First-principles data

[r2SCAN] diamond-cubic C, interstitial Zn diffusion, q = +2: migration barrier for 3D diffusion = 0.65 eV
[r2SCAN] AgSiTeO6 (C2/c), (110) surface, ending in Si over 2 O (out of TeO2), O, O, Te (out of TeO2) and Ag2O4: local magnetic moment of the topmost Ag atoms = 0.39 μ_B
[HSE06] Cd0.875Zn0.125GeP2 (I-42d, No. 122), randomly substituted solid solution: band gap to the lowest conduction band at (0.5, 0.5, 0) on the Brillouin zone boundary = 1.94 eV, energy of the lowest conduction band near the k-point (0.14, 0, 1) above the valence-band top = 2.06 eV
[r2SCAN with HSE06 band edges] In1 La1 O4 Sr1 (Pca21, No. 29), substitutional Li impurity at the Sr site, Δμ at the growth limit of lowest defect ΔH_f (remark: further charges may be stable): midgap formation energy = 0.81 eV
[r2SCAN] delafossite CuScO2 (R-3m, No. 166), neutral O vacancy, O-rich: defect formation enthalpy ΔH_f = 5.67 eV
[PBE0] beta-Si3N4 (P63/m), C on Si's site next to Hf on Si's site: binding energy E_b for C(Si)• + Hf(Si)× ⇌ (C(Si)-Hf(Si))• (energy cost of separating the pair) = 1.05 eV, binding energy E_b for C(Si)× + Hf(Si)× ⇌ (C(Si)-Hf(Si))× (energy cost of separating the pair) = 0.78 eV, binding energy E_b for C(Si)′ + Hf(Si)× ⇌ (C(Si)-Hf(Si))′ (energy cost of separating the pair) = 1.59 eV, binding energy E_b for C(Si)′′ + Hf(Si)× ⇌ (C(Si)-Hf(Si))′′ (energy cost of separating the pair) = 1.89 eV, binding energy E_b for C(Si)′′ + Hf(Si)′ ⇌ (C(Si)-Hf(Si))′′′ (energy cost of separating the pair) = 1.94 eV
[r2SCAN] Mg1 O6 P2 (110) (C2/c, No. 15), outermost layer O, subsurface P: filled surface-state position with respect to the VB maximum = 1.24 eV, scalar surface stress ½ Tr f (positive if tensile) = 0.9 N/m
[r2SCAN] nantokite (CuCl), (110) slab, outermost layer a half-occupied layer of CuCl, subsurface CuCl: scalar surface stress ½ Tr f (positive if tensile) = 0.3 N/m
[r2SCAN] Ag1 La1 O8 W2 (110) (C2/m, No. 12), outermost layer O, subsurface O and LaAgO2: filled surface-state position with respect to the VB maximum = 0.19 eV, scalar surface stress ½ Tr f (positive if tensile) = 0.4 N/m
[HSE06] Ga1 O4 V1 (C2/m, No. 12), interstitial vanadium: (0/1+) defect level above the top of the valence band = 2.41 eV, (0/1+) defect level below the bottom of the conduction band = 1.30 eV, (1−/0) defect level above the top of the valence band = 2.65 eV, (1−/0) defect level below the bottom of the conduction band = 1.06 eV
[HSE06] Se2 Sn1 (10-17) (R-3m, No. 166), outermost layer Se, subsurface Sn, from the bulk band edges: electron affinity (EA) = 5.47 eV [observed: Se2 Sn1 (P-3m1): electron affinity = 5.18 eV (n-type)]
[HSE06] As1 Ca3 Cl3 (Pm-3m, No. 221), substitutional Dy impurity at the Ca site (remark: further charges may be stable; 4f levels left out): (0/1+) defect level above the top of the valence band = 2.41 eV, (0/1+) defect level below the bottom of the conduction band = 0.31 eV
[r2SCAN with HSE06 band edges] B10 Ca1 H4 Li4 O20 (Pnc2, No. 30), antisite Li on the Ca sublattice, Δμ at the growth limit of lowest defect ΔH_f (remark: further charges may be stable): midgap formation energy = -0.13 eV
[r2SCAN] Tb2Pd2Pb (P4/mbm), neutral Pd vacancy, Pd-rich: defect formation enthalpy ΔH_f = 1.58 eV
[r2SCAN+rVV10] ordered Sr0.8Ca0.2Te (112) (I4/mmm, No. 139), outermost layer a half-occupied layer of CaTe, subsurface SrTe, from the bulk band edges: electron affinity (EA) = 2.67 eV
[r2SCAN with HSE06 band edges] zinc-blende BP (F-43m, No. 216), interstitial P, Δμ at the growth limit of lowest defect ΔH_f: formation energy at the VBM for charge state +1 = 7.20 eV, formation energy at the VBM for charge state 0 = 7.77 eV, formation energy at the VBM for charge state -1 = 9.02 eV